First-principles data

We ran HSE06 on Nb replacing Mg (Nb_{Mg}) in Al₂MgO₄ spinel (remark: a charge may not be stable; the carriers may be the host's own; a further charge may be stable) and found that its q_min (lowest stable charge state) is -2 e. We ran RPBE//r2SCAN+rVV10 on the etch step *AlCl + HCl(g) → *AlCl-Cl + H (on 1 N), where Cl is shared with Al (HCl splitting its H-Cl bond; once the site has reacted with 1 HCl) on (101̄0) face of AlN with no preadsorbed species (0.93 nm² cell) (remark: not checked against measurements) and found that its E_ads of the reactant (negative if bound) is -0.39 eV. We ran r²SCAN on zinc blende AlN with Sr on 4.17% of the cation sites and Si on 4.17% of the cation sites (stress-free, one quasi-random Al44Sr2Si2N48 cell) (remark: not checked against measurements) and found that its a lattice parameter is 4.409 Å. We ran RPBE//r2SCAN+rVV10 on the reaction SiH3* → SiH2* + H* (decomposition of an adsorbed fragment; the group's H moves to a surface Al atom that is two bonds from its site, and its Si atom bonds to a surface As atom that is three or more bonds from its site) at two bonded surface atoms (Al-SiH3 and As-H) on otherwise clean AlAs(110) surface (1.36 nm² cell) (remark: r2SCAN+rVV10 missed its lab check on barriers) and found that its energy barrier is 0.94 eV and its reverse barrier is 0.73 eV. When Bi on Si's site in Si2N2O in Cmc21 (net spin 1 μB at charge -2 and 0 μB at charge -3, in a metastable form at charge -2) is calculated with HSE06 (remark: it has rearranged away from the named sites; one charge is never the lowest (negative U); the same atoms are lower as another defect; one vibration describes it poorly; such barriers missed their lab check, and real ones can be far lower), the classical electron capture barrier at charge -2 from the configuration coordinate diagram is 0.34 eV, the Marcus-theory energy barrier to electron capture, initial charge -2 is 0.00 eV and the E_b (Marcus), hole capture, q = -3 is 2.30 eV. We ran r2SCAN+rVV10 on a (001)-oriented ferroelectric KNbO₃ film (P4mm) sandwiched between short-circuited ruthenium-terminated RuAl(001) electrodes (16 cation planes thick, ending in NbO2 below and KO above, CsCl-type RuAl strained to fit the film, abrupt single-domain model, polarized away from the top interface) (remark: the same calculation in HSE06 missed its lab check; the electrode is strained by up to 5.8%; sensitive to the k-mesh; carriers spilled into the film in r2SCAN+rVV10, so barriers and fields reflect a pinned band edge, not the interface) and found that its electron barrier Φ_e at the interface with negative bound polarization charge is 0.13 eV, its Schottky barrier for electrons Φ_Bn (P toward the contact) is -0.38 eV, its depth of the valence-band maximum below the electrode Fermi level (P away from the interface) is 1.85 eV and its E_F − E_V at the interface that the polarisation points towards is 2.36 eV. When a Zn atom (bonded to 4 O; 3.17 Å from the defect) at an O vacancy holding two H (charge 0; as two H on metals; the missing O was bonded to 2 Ga and 1 Zn; nearest metals Zn at 1.7 Å, Ga at 2.3 Å, Ga at 2.3 Å, Zn at 3.4 Å and Ga at 3.4 Å) in amorphous Ga-Zn oxide (Ga:Zn = 1:2) is calculated with LAK on r2SCAN geometries (remark: such values missed their lab check; a learned potential made the glass), the C_Q(⁶⁷Zn) is -17.1 MHz. When Sc on Si's site in beta-Si3N4 in P63/m (charge 0, spin 1/2, about Cs symmetry) is calculated with HSE06, the summed spin population Σρ(N) is 1.00 electrons, the summed spin population Σρ(Sc) is -0.01 electrons and the summed spin population Σρ(Si) is 0.00 electrons.